formula & case & functional & remark & result \\
\hline
elementary step H2O* → OH* + H* over Ru(0001) in the presence of 1.3 adsorbed PhEt molecules per nm² & 1.59 nm² cell, PhEt: ethylbenzene & harmonic transition-state theory on r²SCAN+rVV10//rev-vdW-DF2 & the same calculation in rev-vdW-DF2 missed its lab check on clean surfaces' barriers & log10 of the forward rate constant in s⁻¹ (200 °C) 7.9; log10 of the forward rate constant in s⁻¹ (300 °C) 8.8; log10 of the forward rate constant in s⁻¹ (400 °C) 9.4; log10 of the backward rate constant in s⁻¹ (300 °C, per site at unit coverages) 3.6 \\
the reaction BH2OH* → BH2* + OH* on Mo(111) & - & harmonic transition-state theory on r²SCAN+rVV10//rev-vdW-DF2 & the same calculation in rev-vdW-DF2 missed its lab check on barriers & log10 of the forward rate constant in s⁻¹ (200 °C) 9.7; log10 of the forward rate constant in s⁻¹ (300 °C) 10.3; log10 of the forward rate constant in s⁻¹ (400 °C) 10.8; log10 of the backward rate constant in s⁻¹ (300 °C, per site at unit coverages) 4.8; log10 of the reaction probability per collision from the gas (300 °C) 0.0 \\
the reaction CHCCHCO* → CHCCHC* + O* on Rh(111) & - & harmonic transition-state theory on r²SCAN+rVV10//rev-vdW-DF2 & the same calculation in rev-vdW-DF2 missed its lab check on barriers; the slab's lower magnetic state isn't used & log10 of the forward rate constant in s⁻¹ (200 °C) -5.2; log10 of the forward rate constant in s⁻¹ (300 °C) -2.0; log10 of the forward rate constant in s⁻¹ (400 °C) 0.2; log10 of the backward rate constant in s⁻¹ (300 °C, per site at unit coverages) -1.7; log10 of the reaction probability per collision from the gas (300 °C) 0.0 \\
reaction Ru(Cp)* → Ru* + (Cp)* on Ru/Si-terminated CsCl-type RuSi(110) & - & harmonic transition-state theory on r²SCAN+rVV10//rev-vdW-DF2 & the same calculation in rev-vdW-DF2 missed its lab check on barriers & log10 of the forward rate constant in s⁻¹ (200 °C) -7.5; log10 of the forward rate constant in s⁻¹ (300 °C) -4.0; log10 of the forward rate constant in s⁻¹ (400 °C) -1.5; log10 of the backward rate constant in s⁻¹ (300 °C, per site at unit coverages) 10.7 \\
the reaction SiHF3* → SiHF2* + F* on Ir(211) & - & harmonic transition-state theory on optB88-vdW//rev-vdW-DF2 & the same calculation in rev-vdW-DF2 missed its lab check on barriers; it probably has a faster way to split; DFT didn't follow the whole path & log10 of the forward rate constant in s⁻¹ (200 °C) 3.3; log10 of the forward rate constant in s⁻¹ (300 °C) 4.8; log10 of the forward rate constant in s⁻¹ (400 °C) 5.9; log10 of the backward rate constant in s⁻¹ (300 °C, per site at unit coverages) 5.1; log10 of the reaction probability per collision from the gas (300 °C) -7.5 \\
CH2OH* → CHOH* + H* on Si/Ti-terminated Ti5Si3(0001) & - & harmonic transition-state theory on r²SCAN+rVV10//rev-vdW-DF2 & the same calculation in rev-vdW-DF2 missed its lab check on barriers; run without spin, with rev-vdW-DF2's change with spin added; the program warned about an electronic state; the barrier may be too low, as DFT didn't follow the whole path & log10 of the forward rate constant in s⁻¹ (200 °C) 3.0; log10 of the forward rate constant in s⁻¹ (300 °C) 4.8; log10 of the forward rate constant in s⁻¹ (400 °C) 6.1; log10 of the backward rate constant in s⁻¹ (300 °C, per site at unit coverages) -2.8 \\
*CH2NH2 → *CHNH2 + *H on CoSi2(111) (Si-terminated) & - & harmonic transition-state theory on r²SCAN+rVV10//rev-vdW-DF2 & the same calculation in rev-vdW-DF2 missed its lab check on barriers & log10 of the forward rate constant in s⁻¹ (200 °C) 9.7; log10 of the forward rate constant in s⁻¹ (300 °C) 10.5; log10 of the forward rate constant in s⁻¹ (400 °C) 11.1; log10 of the backward rate constant in s⁻¹ (300 °C, per site at unit coverages) 10.2 \\
the reaction TiBr* + H* → Ti* + HBr* on Si-terminated C49-TiSi2(021) (axes a < c < b) & - & harmonic transition-state theory on optB88-vdW//rev-vdW-DF2 & the same calculation in rev-vdW-DF2 missed its lab check on barriers; only an estimate, as no saddle converged & log10 of the forward rate constant in s⁻¹ (200 °C, per site at unit coverages) -13.0; log10 of the forward rate constant in s⁻¹ (300 °C, per site at unit coverages) -8.4; log10 of the forward rate constant in s⁻¹ (400 °C, per site at unit coverages) -5.1; log10 of the backward rate constant in s⁻¹ (300 °C, per site at unit coverages) 12.0 \\
reaction AlH(N(CH3)2)2* → AlH(N(CH3)2)* + N(CH3)2* on Al/Co-terminated CoAl(110) & - & harmonic transition-state theory on RPBE//rev-vdW-DF2 & - & log10 of the forward rate constant in s⁻¹ (200 °C) 8.1; log10 of the forward rate constant in s⁻¹ (300 °C) 9.1; log10 of the forward rate constant in s⁻¹ (400 °C) 9.8; log10 of the backward rate constant in s⁻¹ (300 °C, per site at unit coverages) 8.0; log10 of the reaction probability per collision from the gas (300 °C) 0.0 \\
splitting of CCCCC* into CCC* and C2* on Al-terminated γ-TiAl(110) & - & harmonic transition-state theory on optB88-vdW//rev-vdW-DF2 & the same calculation in rev-vdW-DF2 missed its lab check on barriers; the saddle has no imaginary mode on a rigid slab; the barrier may be too low, as DFT didn't follow the whole path & log10 of the forward rate constant in s⁻¹ (200 °C) 0.4; log10 of the forward rate constant in s⁻¹ (300 °C) 2.7; log10 of the forward rate constant in s⁻¹ (400 °C) 4.3; log10 of the backward rate constant in s⁻¹ (300 °C, per site at unit coverages) 2.4 \\
surface reaction CH3OH(a) → CH3O(a) + H(a) on the Si termination of hexagonal MoSi2(10-11) & - & harmonic transition-state theory on RPBE//rev-vdW-DF2 & - & log10 of the forward rate constant in s⁻¹ (200 °C) 9.7; log10 of the forward rate constant in s⁻¹ (300 °C) 10.3; log10 of the forward rate constant in s⁻¹ (400 °C) 10.7; log10 of the backward rate constant in s⁻¹ (300 °C, per site at unit coverages) 1.6; log10 of the reaction probability per collision from the gas (300 °C) -6.3 \\
CHNH2* → CHNH* + H* on Al/Sc-terminated Al3Sc(111) & - & harmonic transition-state theory on rev-vdW-DF2 & this method missed its lab check on barriers & log10 of the forward rate constant in s⁻¹ (200 °C) 2.8; log10 of the forward rate constant in s⁻¹ (300 °C) 4.6; log10 of the forward rate constant in s⁻¹ (400 °C) 6.0; log10 of the backward rate constant in s⁻¹ (300 °C, per site at unit coverages) 1.5 \\
*AlH2Cl → *AlH2 + *Cl on RuAl(100) (Al-terminated) & - & harmonic transition-state theory on RPBE//rev-vdW-DF2 & - & log10 of the forward rate constant in s⁻¹ (200 °C) 6.8; log10 of the forward rate constant in s⁻¹ (300 °C) 7.8; log10 of the forward rate constant in s⁻¹ (400 °C) 8.5; log10 of the backward rate constant in s⁻¹ (300 °C, per site at unit coverages) 8.5; log10 of the reaction probability per collision from the gas (300 °C) 0.0 \\
reaction Ta(Cp)* → Ta(cyclo[CCHCHCHCH])* + H* on N-terminated ε-TaN(10-11) & - & harmonic transition-state theory on r²SCAN+rVV10//rev-vdW-DF2 & the same calculation in rev-vdW-DF2 missed its lab check on barriers & log10 of the forward rate constant in s⁻¹ (200 °C) 6.6; log10 of the forward rate constant in s⁻¹ (300 °C) 7.7; log10 of the forward rate constant in s⁻¹ (400 °C) 8.4; log10 of the backward rate constant in s⁻¹ (300 °C, per site at unit coverages) 3.3 \\
Al(CH3CH(CH2)CH3)2* → Al(CH3CH(CH2)CH3)* + CH3CH(CH2)CH3* on the Al/Ir-terminated IrAl(110) surface & - & harmonic transition-state theory on rev-vdW-DF2 & this method missed its lab check on barriers & log10 of the forward rate constant in s⁻¹ (200 °C) 7.8; log10 of the forward rate constant in s⁻¹ (300 °C) 8.7; log10 of the forward rate constant in s⁻¹ (400 °C) 9.4; log10 of the backward rate constant in s⁻¹ (300 °C, per site at unit coverages) 6.5 \\
elementary step Mo(NH)Br3* → Mo(NH)Br2* + Br* on β-Mo2N(001) (Mo/N termination) & - & harmonic transition-state theory on r²SCAN+rVV10//rev-vdW-DF2 & the same calculation in rev-vdW-DF2 missed its lab check on barriers; the program warned about an electronic state & log10 of the forward rate constant in s⁻¹ (200 °C) 10.3; log10 of the forward rate constant in s⁻¹ (300 °C) 10.7; log10 of the forward rate constant in s⁻¹ (400 °C) 11.0; log10 of the backward rate constant in s⁻¹ (300 °C, per site at unit coverages) 9.4 \\
the reaction PtCl2(CO)2* + SiCl3* → PtCl(CO)2* + SiCl4* on Si-terminated PtSi(011) (axes b < a < c) & - & harmonic transition-state theory on optB88-vdW//rev-vdW-DF2 & the same calculation in rev-vdW-DF2 missed its lab check on barriers; a pose with a barely broken bond is lower; further bonds break past the saddle & log10 of the forward rate constant in s⁻¹ (200 °C, per site at unit coverages) 7.1; log10 of the forward rate constant in s⁻¹ (300 °C, per site at unit coverages) 8.0; log10 of the forward rate constant in s⁻¹ (400 °C, per site at unit coverages) 8.7 \\